## ordered Mg0.5Zn0.5O (R-3m), O monovacancy (VO)
r2SCAN with HSE06 band edges results
remark: further charges may be stable
number of unpaired spins in charge state +2: 0.00
number of unpaired spins in charge state +1: 1
number of unpaired spins in charge state 0: 0.00